Computed values

orthorhombic Au2 Se4 Si1 Sr1 (I222) was studied in r²SCAN+rVV10, where its magnitude of e²qQ/h at the Au site equals 522 MHz, its highest Au NQR frequency equals 261 MHz, its zz component of the Si electric-field-gradient tensor in its principal axis system equals 0.33 ×10²¹ V/m² and its silicon electric field gradient (EFG) asymmetry parameter equals 0.58. Within r²SCAN+U+rVV10, triclinic cobalt osmium fluoride CoOs2F12 (P-1) is found to have a magnitude of e²qQ/h at the Os site of 8.13 MHz and a highest Os NQR frequency of 4.21 MHz. monoclinic PdAuGa2 intermetallic (P21/m) was studied in r²SCAN, where its magnitude of e²qQ/h at the Au site equals 84.7 MHz and its highest Au NQR frequency equals 46.3 MHz. monoclinic ZrIrZn11 intermetallic (C2/m) was studied in r²SCAN, where its magnitude of e²qQ/h at the Ir site equals 76.9 MHz and its highest Ir NQR frequency equals 44.4 MHz. tetragonal scandium iridium silver carbide Sc2IrAgC (P4/mmm) was studied in r²SCAN, where its magnitude of e²qQ/h at the Ir site equals 1167 MHz and its highest Ir NQR frequency equals 584 MHz. Within r²SCAN, hexagonal scandium iridium aluminum germanide Sc3IrAl3Ge2 (P-62m) is found to have a magnitude of e²qQ/h at the Ir site of 29.5 MHz and a highest Ir NQR frequency of 14.8 MHz. Within r²SCAN, rhombohedral strontium iridium germanide SrIr3Ge7 (R-3c) is found to have a magnitude of e²qQ/h at the Ir site of 137 MHz and a highest Ir NQR frequency of 73.3 MHz. Within r²SCAN, orthorhombic lanthanum osmium boride LaOs2B2 (Fddd) is found to have a magnitude of e²qQ/h at the Os site of 791 MHz and a highest Os NQR frequency of 408 MHz.